DFT results

| Compound | Case | Theory | Remark | ΔE_removal at the most favorable site found, with any ligands drawn from the surface [eV] |
|---|---|---|---|---|
| GaN(10-10) passivated by one OH on each outermost Ga and one H on each outermost N, with 4.1 HF per nm² adsorbed | removal of one surface atom as NH3(g), cell area 0.99 nm² | HSE06//r²SCAN+rVV10 | not checked against measurements; a rebuilt layer, which a real surface needn't reach; an upper bound | 0.51 |
| Pd(100) slab, initially bare, with Cl surface coverage of 13.2 atoms per square nanometre | removal of one surface atom as Pd(g), cell area 1.21 nm² | RPBE//r²SCAN+rVV10 | not checked against measurements; a rebuilt layer, which a real surface needn't reach; an upper bound; its electronic state is in doubt; r2SCAN+rVV10's magnetism here may be an artefact | 2.91 |
| Nb(110) slab, initially bare, with H surface coverage of 26.1 atoms per square nanometre | removal of one surface atom as Nb(g), cell area 0.92 nm² | rev-vdW-DF2//r²SCAN+rVV10 | not checked against measurements; an upper bound | 9.03 |
| F- and NH-bearing amorphous Si3N4, restructured, with 5.2 HF/nm² adsorbed | removal of one surface atom as SiF4(g), cell area 1.16 nm² | HSE06//r²SCAN+rVV10 | not checked against measurements; a rebuilt layer, which a real surface needn't reach; an upper bound; one patch of a glass that a learned potential made | 2.77 |